Computed values

Nb-doped MgZnO₂ (Pmc2₁), 12.5% Nb_Mg, 2.6×10²¹ cm⁻³, ordered alloy, periodic dopants in charge state q = 0, undoped lattice parameters from r2SCAN, w/o SOC | TASK on r2SCAN geometries (remark: not checked against measurements) | share of the conduction band edge on Nb: 25 % | spin splitting of the conduction band edge (minority minus majority): 0.178 eV